Simulation summary

With GGA-PBE, we obtain for VSn2AlO8 in I-4, #82 a density of 5.760 g cm⁻³, a mean NN distance of 1.845 Å, a cell parameter a of 4.887 Å, a lattice parameter c of 10.70 Å and an average nearest-neighbor distance at the 8-coordinate Sn site of 2.225 Å.